PH* dissociation to H* and P* on the Mo(110) surface by RPBE//rev-vdW-DF2 (remark: not checked against measurements) => ΔE of reaction with adsorbates at infinite separation -0.71 eV
W(110) (clean surface), N atom (bonded to 2 C and Hf, and to W of the surface; one of 3 alike) of intact adsorbed Hf(NMe2)4, adsorbate coverage of 0.88 per nm² by RPBE ΔSCF on r2SCAN+rVV10 geometries (remark: its lab check passed, but had no case like this; at best metastable, as a reacted form is lower) => binding energy of the N 1s photoemission line (zero at the Fermi level, calibrated using one measured line) 398.74 eV
tetragonal (P42/nmc) Hf0.5Zr0.5O2 with uncompensated O vacancies on 3.12% of the O sites, epitaxially strained to the (001) plane of the polar phase at 0% biaxial strain, in its own lowest-energy orientation, single Hf16Zr16O62 SQS by GGA-PBEsol (remark: not checked against measurements) => mean electronic dielectric constant 5.84
gaseous SiF3I, 10 Pa in 100 Pa N2 by unimolecular rate theory on r2SCAN-D4//PBE0-D3(BJ) (remark: the same calculation in ωB97M-V missed its lab check on main-group rates) => upper bound on the total one-step unimolecular decomposition rate constant, as log10(k/s⁻¹), at 100 °C -28.4, upper bound on the total one-step unimolecular decomposition rate constant, as log10(k/s⁻¹), at 200 °C -19.4, upper bound on the total one-step unimolecular decomposition rate constant, as log10(k/s⁻¹), at 300 °C -13.6, upper bound on the total one-step unimolecular decomposition rate constant, as log10(k/s⁻¹), at 400 °C -9.7, lower bound on the temperature at which the total one-step unimolecular decomposition rate reaches 0.01 s⁻¹ 775 °C
H2 on O-precovered Rh(111) (9.9 O/nm²), lateral cell area: 1.01 nm² by RPBE//rev-vdW-DF2 (remark: the same calculation in rev-vdW-DF2 missed its lab check on clean surfaces; the search may have missed a lower arrangement of the layer) => ΔE_ads (negative for stable adsorption) 0.02 eV
sphalerite-structure AlN:(Zn,Hf) with 4.17 at.% Zn and 4.17 at.% Hf relative to all cations, unstressed, disorder represented by a single Al44Zn2Hf2N48 quasirandom cell by r2SCAN+rVV10 => effective coordination of Al atoms 4.0, d_mean(Al), bond length 1.893 Å, effective coordination of Hf atoms 4.0, d_mean(Hf), bond length 2.026 Å, effective coordination of Zn atoms 3.9, d_mean(Zn), bond length 2.020 Å
AlN (P6_3mc), slip by 1/3[1-100] on the (0001) plane, glide set, ε_∥ = −2% (biaxial, in the slip plane, tension positive) by PBEsol on r2SCAN geometries (remark: not checked against measurements) => γ_us (normal relaxation only) 2563 mJ/m², generalized stacking fault energy (GSFE) at the end of the slip path, relaxed only normal to the fault plane 138 mJ/m²
Σ51 (1 1 10)[1-10] symmetric tilt grain boundary in bcc Ta by r2SCAN + Landauer transport (remark: this method missed its lab check) => specific resistance 0.571 fΩ m², average reflection probability R 50.2 %, Landauer conductance divided by cross-sectional area 0.8797 ×10¹⁵ S/m²
the reaction Ti(cyclo[CCHCHCHCHCH])(C6H6)* → Ti(C6H6)* + cyclo[CCHCHCHCHCH]* on Al-terminated Al3Ti(110) by optB88-vdW//rev-vdW-DF2 (remark: the same calculation in rev-vdW-DF2 missed its lab check) => energy barrier for the surface reaction from the adsorbed initial state 0.10 eV
4H-SiC (P63mc) with P on 0.781% of the C sites (3.8×10²⁰ cm⁻³), periodic array of neutral dopants, site beside 4 Si (quasi-cubic), at the undoped r2SCAN lattice, site symmetry 3m, no spin-orbit coupling by r²SCAN (remark: not checked against measurements; another form is close in energy, and other methods may prefer it) => height of the Fermi level above the conduction band bottom in the undoped crystal with the same free-electron density and a uniform neutralising background 0.212 eV
gaseous BrNO, name: nitrosyl bromide by PBE0-D3(BJ)//ωB97X-D3(BJ) (remark: not checked against measurements) => ionization energy without geometry relaxation 10.56 eV, AIE 10.03 eV, EA_vert 1.50 eV, adiabatic electron affinity (anion is a weakly bound complex of fragments) 2.25 eV
the reaction C2H2* → 2 CH* on Si-terminated tetragonal MoSi2(112) precovered with 7.3 Si per nm², 1.24 nm² cell by r2SCAN+rVV10//rev-vdW-DF2 (remark: the same calculation in rev-vdW-DF2 missed its lab check on clean surfaces' barriers; the barrier may be too high, as the path starts above the reactants' lowest state; the surface itself rearranges; counts from the reactant's rearranged layer; the top may be too high, as its layer is in a higher form than the reactant's; the search may have missed a lower arrangement of the layer) => E_a,rev (from separately adsorbed products) 1.78 eV, E_TS − E(gas-phase reactant) -0.76 eV, ΔΔE_TS (covered − clean, each vs. gas phase) 0.63 eV
decomposition of surface-bound CCHO to surface-bound CCO and hydrogen adatom on Ru(10-15) by rev-vdW-DF2 => C-H bond length in the transition state (breaking bond) 1.59 Å, magnitude of the imaginary vibrational wavenumber at the saddle point, slab kept rigid 799 cm-1, net Bader charge of the adsorbate at the transition state -1.03 e, E_ZPE(TS) − E_ZPE(IS) -0.17 eV
amorphous HfF4, reaction HfH* + F* + H2(g) → HfH2* + HF(g) at a top Hf atom (originally bonded to 6 F), 1.39 nm² cell by RPBE//r2SCAN+rVV10 (remark: not checked against measurements; one site of one small amorphous model) => ligand-uptake reaction energy 1.26 eV
InGaZnO4 (P2/m), Fe on Ga's site, Ga and Zn ordered in rows, charge 0, spin 5/2, about Cs symmetry, nucleus: In with 6 O at 2.15 to 2.21 Å, 3.62 Å from the atom with the most spin, mean of 2 alike by HSE (remark: the isotropic part lacks core polarization) => isotropic part of the ¹¹⁵In hyperfine interaction 2.38 MHz, ¹¹⁵In dipolar hyperfine coupling T (A∥ = A_iso + 2T) 0.67 MHz
amorphous SiO2 with 4.1×10¹⁴ OH/cm², reaction C2H3O2* + H2 → AcOH + H* at a full inhibitor layer of acetic acid (bound by AcOH + OH* → C2H3O2* + H2O; 3.4 per nm²), 10 Pa gas pressure, 1.45 nm² cell by transition-state theory on rev-vdW-DF2//r2SCAN+rVV10 (remark: r2SCAN+rVV10 missed its lab check on layers' densities and losses; one patch of a glass that a learned potential made; the slab has a lower form) => Arrhenius activation energy for reaction from the adsorbed state (250 °C) 1.69 eV, log10 k_fwd (k_fwd in s⁻¹, adsorbed reactant) at 250 °C -6.3, log k_b (base 10, backward reaction, s⁻¹) at 250 °C 3.2, lg of the reactive collision probability at the surface at 250 °C -19.0